First-principles data

An isolated sheet of SnVS4 (P2/m, #10) (1 layer) was studied in PBE+D3(BJ), where its average nearest-neighbor distance equals 2.415 Å, its separation of the outermost nuclei along the surface normal equals 2.895 Å, its unit cell dimension a equals 3.429 Å and its unit-cell edge length b equals 6.223 Å.
Within PBEsol, the (110) surface of InScN2 (P4/mmm, #123) (4.6 Å film) is found to have an average nearest-neighbor distance of 2.184 Å, a height difference between the highest and lowest nuclei in the film of 2.384 Å and a shortest interatomic distance d_min of 2.090 Å.
Within PBEsol, the (100) surface of TiSiGe (C2/m) (13.7 Å film) is found to have an average nearest-neighbor distance of 2.533 Å, a height difference between the highest and lowest nuclei in the film of 12.08 Å and a shortest interatomic distance d_min of 2.418 Å.
The (110) surface of vanadium monoboride (Fm-3m, #225) (6.1 Å film) was studied in PBE, where its average nearest-neighbor distance equals 2.087 Å, its height difference between the highest and lowest nuclei in the film equals 4.687 Å and its shortest interatomic distance d_min equals 2.031 Å.
The (110) surface of MoB (I41/amd) (5.5 Å film) was studied in LDA, where its average nearest-neighbor distance equals 2.024 Å, its height difference between the highest and lowest nuclei in the film equals 4.329 Å and its shortest interatomic distance d_min equals 1.788 Å.
The (001) surface of SnGeO4 (I41/a, #88) (10.9 Å film) was studied in PBE, where its average nearest-neighbor distance equals 1.876 Å, its height difference between the highest and lowest nuclei in the film equals 10.23 Å and its shortest interatomic distance d_min equals 1.806 Å.
Within PBE, the (11-20) surface of In3PAs2 (P3m1, #156) (6.5 Å film) is found to have an average nearest-neighbor distance of 2.612 Å, a height difference between the highest and lowest nuclei in the film of 4.896 Å and a shortest interatomic distance d_min of 2.541 Å.
Within PBE, the (11-20) surface of NiPdSeTe (P3m1, #156) (5.9 Å film) is found to have an average nearest-neighbor distance of 2.466 Å, a height difference between the highest and lowest nuclei in the film of 4.099 Å and a shortest interatomic distance d_min of 2.341 Å.